Simulation summary

alpha-GeSe in Pnma, #62, substitutional tungsten impurity at the germanium site | DD-RSH-CAM (remark: this charge state isn't settled) | distance between W and its nearest neighbor Ge in the -2 charge state: 2.48 Å | magnitude of the W displacement from its lattice site for defect charge -2: 0.91 Å